Relaxed structures from a DFT study of Ru(CH2CHCHCH2)(PhEt) adsorbed on Ru(10-15) precovered with 5.9 CO per nm²

They can include metastable forms and reference structures, such as a clean host or a free molecule. Learned potentials proposed many of the starting structures, and made any amorphous part.

A slab (C22H16O10Ru101), relaxed in rev-vdW-DF2 with the first 50 atoms held:
149
Lattice="14.2115 0 0 -6.4626 11.9131 0 0 0 25" pbc="T T F"
Ru 7.378 0.919 6
Ru 6.086 3.301 6
Ru 4.793 5.684 6
Ru 3.501 8.067 6
Ru 2.208 10.449 6
Ru 0.273 0.148 6.134
Ru -1.02 2.53 6.134
Ru -2.312 4.913 6.134
Ru -3.605 7.296 6.134
Ru -4.897 9.678 6.134
Ru 4.793 1.058 6.803
Ru 3.501 3.441 6.803
Ru 2.208 5.824 6.803
Ru 0.916 8.206 6.803
Ru -0.377 10.589 6.803
Ru 11.899 0.287 6.937
Ru 10.607 2.67 6.937
Ru 9.314 5.053 6.937
Ru 8.022 7.435 6.937
Ru 6.729 9.818 6.937
Ru 2.208 1.198 7.607
Ru 0.916 3.581 7.607
Ru -0.377 5.963 7.607
Ru -1.669 8.346 7.607
Ru -2.962 10.729 7.607
Ru 9.314 0.427 7.741
Ru 8.022 2.81 7.741
Ru 6.729 5.192 7.741
Ru 5.437 7.575 7.741
Ru 4.144 9.957 7.741
Ru -0.377 1.338 8.411
Ru -1.669 3.72 8.411
Ru -2.962 6.103 8.411
Ru -4.254 8.485 8.411
Ru -5.547 10.868 8.411
Ru 6.729 0.567 8.544
Ru 5.437 2.949 8.544
Ru 4.144 5.332 8.544
Ru 2.852 7.714 8.544
Ru 1.559 10.097 8.544
Ru 11.25 1.477 9.214
Ru 9.957 3.86 9.214
Ru 8.665 6.242 9.214
Ru 7.372 8.625 9.214
Ru 6.08 11.008 9.214
Ru 4.144 0.706 9.348
Ru 2.852 3.089 9.348
Ru 1.559 5.471 9.348
Ru 0.267 7.854 9.348
Ru -1.026 10.237 9.348
Ru 8.665 1.609 10.013
Ru 7.368 3.998 10.013
Ru 6.07 6.377 10.01
Ru 4.771 8.77 9.995
Ru 3.492 11.147 9.993
Ru 1.561 0.854 10.119
Ru 0.247 3.229 10.107
Ru -1.016 5.605 10.134
Ru -2.334 7.975 10.1
Ru -3.599 10.372 10.132
Ru 6.078 1.76 10.773
Ru 4.779 4.132 10.762
Ru 3.491 6.523 10.782
Ru 2.2 8.89 10.777
Ru 0.892 11.283 10.762
Ru 13.194 0.983 10.944
Ru 10.581 5.734 10.932
Ru 8.016 10.525 10.948
Ru 11.878 3.379 10.961
Ru 9.323 8.128 10.957
Ru 3.491 1.9 11.606
Ru 2.165 4.247 11.597
Ru 0.883 6.656 11.649
Ru -0.436 9.016 11.577
Ru -1.683 11.43 11.621
Ru 10.575 1.112 11.704
Ru 9.291 3.458 11.728
Ru 7.957 5.936 11.688
Ru 6.709 8.257 11.67
Ru 5.415 10.674 11.705
Ru -0.36 4.364 12.329
Ru 0.921 2.03 12.386
Ru -1.715 6.745 12.438
Ru -2.956 9.207 12.402
Ru 8.004 1.282 12.483
Ru 6.709 3.665 12.541
Ru 5.374 5.979 12.475
Ru 4.172 8.404 12.518
Ru 2.821 10.81 12.538
Ru -4.293 11.52 12.485
Ru 12.565 2.238 13.158
Ru 11.106 4.481 13.151
Ru 9.903 6.947 13.174
Ru 8.577 9.28 13.171
Ru 7.239 11.664 13.223
Ru 5.499 1.439 13.329
Ru 2.839 6.202 13.341
Ru 1.569 8.54 13.338
Ru 0.231 10.971 13.318
Ru 4.158 3.804 13.359
C 6.43 9.607 13.363
C 2.046 1.094 13.856
Ru 8.539 4.76 13.903
C -3.704 10.303 14.035
C -1.081 6.579 14.211
O 5.593 9.086 14.17
C 3.17 11.021 14.379
C 6.701 0.5 14.76
C 3.024 4.771 14.784
C 2.677 7.627 14.817
C 0.453 9.528 14.755
C 4.843 2.626 14.882
H 6.675 6.937 14.893
O 2.351 1.336 14.976
H 10.785 1.452 15.042
C 11.419 2.341 14.993
C 8.772 7.575 14.959
C 7.693 6.586 15.092
H 10.87 3.261 15.221
H 8.484 8.647 15.158
O -3.452 10.301 15.197
C 12.8 2.297 15.332
O -0.754 6.438 15.32
C 10.104 7.18 15.339
C 6.667 11.665 15.336
C 13.575 1.091 15.392
H 5.604 11.432 15.396
O 3.367 11.147 15.514
H -3.343 7.92 15.581
H 0.407 1.25 15.659
H -0.902 3.209 15.659
C 10.299 5.801 15.678
O 7.13 0.721 15.836
O 0.054 9.325 15.842
H 7.316 10.922 15.811
O 2.583 4.567 15.855
C 7.856 5.418 15.888
H -2.898 5.465 15.903
O 3.021 7.817 15.927
H 5.796 4.901 16
C 9.204 4.964 16.035
O 4.79 2.524 16.051
H 9.393 4.02 16.555
C 6.708 4.777 16.602
H 6.886 3.696 16.71
H 6.268 6.49 17.885
C 6.494 5.418 17.981
H 5.646 4.934 18.486
H 7.384 5.308 18.618

A slab (C22H16O10Ru101), relaxed in rev-vdW-DF2 with the first 50 atoms held:
149
Lattice="14.2115 0 0 -6.4626 11.9131 0 0 0 25" pbc="T T F"
Ru 7.378 0.919 6
Ru 6.086 3.301 6
Ru 4.793 5.684 6
Ru 3.501 8.067 6
Ru 2.208 10.449 6
Ru 0.273 0.148 6.134
Ru -1.02 2.53 6.134
Ru -2.312 4.913 6.134
Ru -3.605 7.296 6.134
Ru -4.897 9.678 6.134
Ru 4.793 1.058 6.803
Ru 3.501 3.441 6.803
Ru 2.208 5.824 6.803
Ru 0.916 8.206 6.803
Ru -0.377 10.589 6.803
Ru 11.899 0.287 6.937
Ru 10.607 2.67 6.937
Ru 9.314 5.053 6.937
Ru 8.022 7.435 6.937
Ru 6.729 9.818 6.937
Ru 2.208 1.198 7.607
Ru 0.916 3.581 7.607
Ru -0.377 5.963 7.607
Ru -1.669 8.346 7.607
Ru -2.962 10.729 7.607
Ru 9.314 0.427 7.741
Ru 8.022 2.81 7.741
Ru 6.729 5.192 7.741
Ru 5.437 7.575 7.741
Ru 4.144 9.957 7.741
Ru -0.377 1.338 8.411
Ru -1.669 3.72 8.411
Ru -2.962 6.103 8.411
Ru -4.254 8.485 8.411
Ru -5.547 10.868 8.411
Ru 6.729 0.567 8.544
Ru 5.437 2.949 8.544
Ru 4.144 5.332 8.544
Ru 2.852 7.714 8.544
Ru 1.559 10.097 8.544
Ru 11.25 1.477 9.214
Ru 9.957 3.86 9.214
Ru 8.665 6.242 9.214
Ru 7.372 8.625 9.214
Ru 6.08 11.008 9.214
Ru 4.144 0.706 9.348
Ru 2.852 3.089 9.348
Ru 1.559 5.471 9.348
Ru 0.267 7.854 9.348
Ru -1.026 10.237 9.348
Ru 8.67 1.617 10.011
Ru 7.375 3.995 10.019
Ru 6.08 6.367 10.014
Ru 4.775 8.766 9.998
Ru 3.485 11.145 9.99
Ru 1.563 0.846 10.098
Ru 0.251 3.233 10.116
Ru -1.019 5.606 10.128
Ru -2.333 7.982 10.113
Ru -3.604 10.376 10.163
Ru 6.078 1.771 10.782
Ru 4.776 4.133 10.766
Ru 3.496 6.523 10.779
Ru 2.2 8.89 10.775
Ru 0.892 11.283 10.763
Ru 13.186 0.964 10.926
Ru 11.882 3.388 10.936
Ru 10.572 5.745 10.92
Ru 8.027 10.527 10.939
Ru 9.308 8.111 10.976
Ru 3.469 1.888 11.594
Ru 2.171 4.251 11.601
Ru 0.88 6.654 11.641
Ru -0.435 9.02 11.574
Ru -1.694 11.421 11.624
Ru 10.587 1.107 11.693
Ru 7.975 5.878 11.717
Ru 6.705 8.251 11.678
Ru 5.41 10.661 11.693
Ru 9.29 3.473 11.758
Ru -0.377 4.382 12.331
Ru 0.897 2.026 12.424
Ru -2.958 9.199 12.403
Ru -4.281 11.536 12.405
Ru 7.993 1.264 12.476
Ru 6.728 3.648 12.534
Ru 5.379 5.976 12.479
Ru -1.714 6.753 12.456
Ru 4.169 8.398 12.521
Ru 2.814 10.802 12.537
Ru 12.541 2.187 13.12
Ru 11.218 4.529 13.136
Ru 9.894 6.902 13.206
Ru 8.584 9.348 13.181
Ru 7.265 11.646 13.154
Ru 5.468 1.411 13.333
Ru 2.845 6.194 13.335
Ru 1.562 8.53 13.336
Ru 0.225 10.959 13.319
Ru 4.144 3.781 13.367
C 6.406 9.646 13.365
C -3.898 10.326 14.046
Ru 8.732 4.612 14.085
O 5.582 9.144 14.193
C 1.336 1.834 14.261
H 9.684 1.903 14.312
C -1.229 6.65 14.28
C 3.108 10.92 14.403
H 6.557 6.941 14.612
C 6.652 0.493 14.768
C 3.081 4.804 14.805
C 2.66 7.616 14.817
C 8.619 7.65 14.831
C 0.444 9.514 14.756
C 4.658 2.494 14.873
C 9.842 2.836 14.877
H 11.526 0.285 14.981
C 12.45 0.854 14.952
C 11.29 3.148 15.024
C 7.555 6.649 14.963
H 8.267 8.723 15.011
C 12.409 2.257 15.249
O -3.505 10.436 15.165
H 13.317 0.321 15.394
O 1.527 1.741 15.402
O -0.971 6.535 15.408
C 9.91 7.334 15.397
H 11.507 4.121 15.497
O 3.279 10.992 15.547
H 5.676 4.821 15.599
H -3.569 8.118 15.598
H -0.917 2.724 15.692
O 7.075 0.714 15.847
H 9.287 2.754 15.826
C 7.654 5.551 15.842
O 0.052 9.317 15.847
O 2.694 4.651 15.906
O 2.997 7.8 15.93
O 4.506 2.332 16.028
C 10.065 6.07 16.012
C 8.973 5.211 16.277
C 6.436 4.874 16.394
H 11.047 5.822 16.42
H 6.675 3.837 16.68
H 9.102 4.391 16.984
H 5.561 6.662 17.296
C 5.859 5.645 17.591
H 4.966 5.128 17.968
H 6.59 5.72 18.409

A slab (C22H16O10Ru101), relaxed in rev-vdW-DF2 with the first 50 atoms held:
149
Lattice="14.2115 0 0 -6.4626 11.9131 0 0 0 25" pbc="T T F"
Ru 7.378 0.919 6
Ru 6.086 3.301 6
Ru 4.793 5.684 6
Ru 3.501 8.067 6
Ru 2.208 10.449 6
Ru 0.273 0.148 6.134
Ru -1.02 2.53 6.134
Ru -2.312 4.913 6.134
Ru -3.605 7.296 6.134
Ru -4.897 9.678 6.134
Ru 4.793 1.058 6.803
Ru 3.501 3.441 6.803
Ru 2.208 5.824 6.803
Ru 0.916 8.206 6.803
Ru -0.377 10.589 6.803
Ru 11.899 0.287 6.937
Ru 10.607 2.67 6.937
Ru 9.314 5.053 6.937
Ru 8.022 7.435 6.937
Ru 6.729 9.818 6.937
Ru 2.208 1.198 7.607
Ru 0.916 3.581 7.607
Ru -0.377 5.963 7.607
Ru -1.669 8.346 7.607
Ru -2.962 10.729 7.607
Ru 9.314 0.427 7.741
Ru 8.022 2.81 7.741
Ru 6.729 5.192 7.741
Ru 5.437 7.575 7.741
Ru 4.144 9.957 7.741
Ru -0.377 1.338 8.411
Ru -1.669 3.72 8.411
Ru -2.962 6.103 8.411
Ru -4.254 8.485 8.411
Ru -5.547 10.868 8.411
Ru 6.729 0.567 8.544
Ru 5.437 2.949 8.544
Ru 4.144 5.332 8.544
Ru 2.852 7.714 8.544
Ru 1.559 10.097 8.544
Ru 11.25 1.477 9.214
Ru 9.957 3.86 9.214
Ru 8.665 6.242 9.214
Ru 7.372 8.625 9.214
Ru 6.08 11.008 9.214
Ru 4.144 0.706 9.348
Ru 2.852 3.089 9.348
Ru 1.559 5.471 9.348
Ru 0.267 7.854 9.348
Ru -1.026 10.237 9.348
Ru 8.669 1.626 10.001
Ru 7.376 3.994 10.02
Ru 6.081 6.37 10.008
Ru 4.776 8.759 9.992
Ru 3.48 11.149 9.998
Ru 1.563 0.85 10.134
Ru 0.261 3.224 10.115
Ru -1.021 5.613 10.115
Ru -2.327 7.994 10.11
Ru -3.606 10.362 10.126
Ru 6.072 1.765 10.769
Ru 4.776 4.132 10.767
Ru 3.489 6.523 10.782
Ru 2.199 8.905 10.778
Ru 0.898 11.279 10.784
Ru 13.184 0.967 10.927
Ru 11.87 3.395 10.944
Ru 10.575 5.732 10.918
Ru 8.017 10.522 10.933
Ru 9.31 8.132 10.958
Ru 3.47 1.908 11.586
Ru 2.185 4.248 11.608
Ru 0.89 6.651 11.64
Ru -0.411 9.028 11.591
Ru 10.575 1.101 11.687
Ru 7.976 5.889 11.71
Ru 6.697 8.242 11.675
Ru 5.397 10.656 11.678
Ru -1.696 11.433 11.685
Ru 9.302 3.489 11.755
Ru 0.869 2.009 12.385
Ru -0.373 4.384 12.433
Ru -1.726 6.797 12.44
Ru -2.967 9.153 12.375
Ru 8.027 1.246 12.471
Ru 6.725 3.651 12.536
Ru 5.403 5.991 12.464
Ru 4.161 8.418 12.52
Ru 2.796 10.807 12.455
Ru -4.318 11.569 12.481
Ru 12.498 2.135 13.129
Ru 8.5 9.278 13.145
Ru 11.21 4.558 13.155
Ru 9.897 6.96 13.189
Ru 7.312 11.655 13.17
Ru 5.531 1.469 13.339
Ru 2.889 6.213 13.331
Ru 1.619 8.579 13.347
C 6.384 9.651 13.349
Ru 4.14 3.792 13.376
Ru 0.343 10.991 13.369
C -2.685 10.906 13.53
Ru 8.719 4.689 14.042
C 1.361 0.613 14.106
H 9.508 1.905 14.215
C -1.294 7.177 14.238
O 5.545 9.173 14.178
C 0.038 4.4 14.282
H 11.118 0.176 14.623
C 6.849 0.656 14.709
H 6.562 6.84 14.719
O -2.269 10.827 14.666
C 12.086 0.656 14.797
C 9.698 2.827 14.798
C 2.855 7.71 14.752
C 8.592 7.668 14.846
C 4.612 2.504 14.871
C 3.372 4.93 14.873
C 0.987 9.769 14.892
C 11.157 3.024 15.008
C 7.591 6.596 15.009
H 8.197 8.72 15.034
O 1.521 0.926 15.238
C 12.158 2.011 15.239
C 9.923 7.428 15.346
H 6.368 11.885 15.253
O 0.223 4.398 15.428
O -1.073 7.373 15.361
H 11.436 3.949 15.539
H -3.606 8.255 15.55
H 9.107 2.74 15.725
O 7.302 0.922 15.768
H -1.161 2.327 15.79
H 5.855 4.66 15.791
O 3.286 7.916 15.828
C 7.794 5.515 15.906
C 10.196 6.138 15.866
O 4.433 2.265 16.008
O 3.172 4.92 16.033
O 0.905 9.745 16.062
C 9.158 5.234 16.216
H -2.992 5.919 16.177
C 6.652 4.779 16.54
H 6.971 3.764 16.832
H 9.391 4.402 16.882
H 5.719 6.53 17.453
C 6.097 5.541 17.752
H 5.26 4.981 18.191
H 6.868 5.68 18.524

A slab (C22H16O10Ru101), relaxed in rev-vdW-DF2 with the first 50 atoms held:
149
Lattice="14.2115 0 0 -6.4626 11.9131 0 0 0 25" pbc="T T F"
Ru 7.378 0.919 6
Ru 6.086 3.301 6
Ru 4.793 5.684 6
Ru 3.501 8.067 6
Ru 2.208 10.449 6
Ru 0.273 0.148 6.134
Ru -1.02 2.53 6.134
Ru -2.312 4.913 6.134
Ru -3.605 7.296 6.134
Ru -4.897 9.678 6.134
Ru 4.793 1.058 6.803
Ru 3.501 3.441 6.803
Ru 2.208 5.824 6.803
Ru 0.916 8.206 6.803
Ru -0.377 10.589 6.803
Ru 11.899 0.287 6.937
Ru 10.607 2.67 6.937
Ru 9.314 5.053 6.937
Ru 8.022 7.435 6.937
Ru 6.729 9.818 6.937
Ru 2.208 1.198 7.607
Ru 0.916 3.581 7.607
Ru -0.377 5.963 7.607
Ru -1.669 8.346 7.607
Ru -2.962 10.729 7.607
Ru 9.314 0.427 7.741
Ru 8.022 2.81 7.741
Ru 6.729 5.192 7.741
Ru 5.437 7.575 7.741
Ru 4.144 9.957 7.741
Ru -0.377 1.338 8.411
Ru -1.669 3.72 8.411
Ru -2.962 6.103 8.411
Ru -4.254 8.485 8.411
Ru -5.547 10.868 8.411
Ru 6.729 0.567 8.544
Ru 5.437 2.949 8.544
Ru 4.144 5.332 8.544
Ru 2.852 7.714 8.544
Ru 1.559 10.097 8.544
Ru 11.25 1.477 9.214
Ru 9.957 3.86 9.214
Ru 8.665 6.242 9.214
Ru 7.372 8.625 9.214
Ru 6.08 11.008 9.214
Ru 4.144 0.706 9.348
Ru 2.852 3.089 9.348
Ru 1.559 5.471 9.348
Ru 0.267 7.854 9.348
Ru -1.026 10.237 9.348
Ru 8.67 1.617 10.011
Ru 7.375 3.996 10.019
Ru 6.08 6.367 10.014
Ru 4.775 8.766 9.998
Ru 3.485 11.145 9.99
Ru 1.563 0.846 10.098
Ru 0.251 3.233 10.116
Ru -1.019 5.606 10.128
Ru -2.333 7.982 10.113
Ru -3.604 10.376 10.163
Ru 6.078 1.771 10.782
Ru 4.776 4.133 10.766
Ru 3.496 6.523 10.779
Ru 2.2 8.89 10.775
Ru 0.892 11.284 10.763
Ru 13.186 0.964 10.926
Ru 11.881 3.388 10.936
Ru 10.572 5.745 10.92
Ru 8.028 10.527 10.939
Ru 9.309 8.111 10.976
Ru 3.469 1.888 11.594
Ru 2.171 4.251 11.601
Ru 0.88 6.654 11.641
Ru -0.435 9.02 11.574
Ru -1.694 11.422 11.624
Ru 10.587 1.107 11.693
Ru 7.975 5.878 11.717
Ru 6.705 8.251 11.678
Ru 5.41 10.661 11.693
Ru 9.29 3.473 11.758
Ru -0.377 4.382 12.331
Ru 0.897 2.025 12.424
Ru -2.958 9.199 12.402
Ru -4.281 11.536 12.405
Ru 7.993 1.264 12.476
Ru 6.728 3.648 12.535
Ru 5.378 5.976 12.479
Ru -1.714 6.752 12.456
Ru 4.169 8.398 12.521
Ru 2.813 10.802 12.538
Ru 12.541 2.187 13.119
Ru 11.217 4.529 13.137
Ru 9.895 6.903 13.205
Ru 8.584 9.349 13.18
Ru 7.265 11.645 13.153
Ru 5.468 1.412 13.333
Ru 2.845 6.194 13.335
Ru 1.561 8.529 13.337
Ru 0.224 10.959 13.319
Ru 4.144 3.781 13.367
C 6.405 9.646 13.365
C -3.897 10.328 14.045
Ru 8.729 4.616 14.085
O 5.581 9.145 14.193
C 1.336 1.83 14.261
H 9.68 1.906 14.312
C -1.229 6.648 14.28
C 3.106 10.918 14.404
H 6.557 6.955 14.608
C 6.652 0.492 14.769
C 3.074 4.801 14.802
C 2.655 7.613 14.82
C 8.621 7.655 14.829
C 0.44 9.512 14.755
C 12.444 0.855 14.95
C 4.661 2.496 14.873
C 9.839 2.839 14.876
H 11.519 0.287 14.976
C 11.286 3.15 15.027
C 7.554 6.659 14.96
H 8.273 8.729 15.012
C 12.405 2.257 15.248
O -3.505 10.437 15.165
H 13.31 0.32 15.392
O 1.528 1.734 15.402
O -0.972 6.532 15.408
C 9.911 7.334 15.396
H 11.504 4.121 15.503
O 3.276 10.988 15.548
H 5.665 4.837 15.595
H -3.566 8.115 15.597
H -0.92 2.722 15.693
O 7.075 0.713 15.848
H 9.281 2.759 15.824
C 7.646 5.56 15.838
O 0.046 9.315 15.845
O 2.683 4.644 15.902
O 2.988 7.795 15.934
O 4.511 2.337 16.029
C 10.059 6.069 16.012
C 8.963 5.215 16.277
C 6.424 4.893 16.391
H 11.04 5.818 16.422
H 6.657 3.858 16.686
H 9.087 4.395 16.985
H 5.56 6.695 17.276
C 5.848 5.678 17.58
H 4.949 5.171 17.957
H 6.576 5.753 18.401
